We ran transition-state theory on HSE06-D3(BJ)//r2SCAN+rVV10 on MoO2Br2 adsorbed on a full inhibitor layer of acetic acid (bound by AcOH + OH* → C2H3O2* + H2O; 3.4 per nm²), less one molecule per cell, on amorphous SiO₂ with 4.1 OH/nm² (simulation cell cross-section 1.45 nm²) (remark: not checked against measurements; one patch of a glass that a learned potential made; the slab has a lower form; with estimated vibrations) and found that its activation energy for molecular desorption from the Arrhenius equation at 400 °C is 0.91 eV, its log10 of the molecular desorption rate constant in s⁻¹ at 250 °C is 8.9, its log10 of the molecular desorption rate constant in s⁻¹ at 400 °C is 10.9 and its log10 of the molecular desorption rate constant in s⁻¹ at 550 °C is 12.1.